First-principles data

At the vdW-DF-cx level, NW in C2/m shows a density of states within about 0.2 eV of the Fermi level of 0.202 states/eV per atom, a mean Fermi velocity of 6.106 10⁵ m/s and an energy relative to the NiAs type structure of 120.2 meV/atom. According to LAK, AlNbRu6 in P4/mmm (biaxial ε∥ = +3.6%, (001) plane) has a density of states within about 0.2 eV of the Fermi level of 1.316 states/eV per atom. According to DFT (PBE), Al2Cu3 in R-3m (using the Co2Cu3 cell parameters) has a density of states within about 0.2 eV of the Fermi level of 0.274 states/eV per atom. At the r2SCAN+rVV10 level, NbSe4W in P-6m2 shows a density of states within about 0.2 eV of the Fermi level of 0.436 states/eV per atom. According to DFT (PBEsol), MnW in R-3m (remark: not the ground state) has a density of states within about 0.2 eV of the Fermi level of 1.257 states/eV per atom, a mean Fermi velocity of 3.765 10⁵ m/s, a spin polarisation near the Fermi level of 9.49 %, a largest spin moment on one atom of 1.142 μB and an energy relative to the Cmm2 structure of 233.9 meV/atom. At the r2SCAN+D3(BJ) level, L21 AuCuZn2 shows a density of states within about 0.2 eV of the Fermi level of 0.233 states/eV per atom and a mean Fermi velocity of 14.23 10⁵ m/s. According to LDA (VWN), CoCu2 in P-3m1 (on the lattice of PtCu2) has a density of states within about 0.2 eV of the Fermi level of 1.022 states/eV per atom, a mean Fermi velocity of 3.248 10⁵ m/s, a spin polarisation near the Fermi level of -65.55 % and a largest spin moment on one atom of 1.730 μB. According to r2SCAN meta-GGA, HfSb6Sr in Cm has a density of states within about 0.2 eV of the Fermi level of 0.427 states/eV per atom.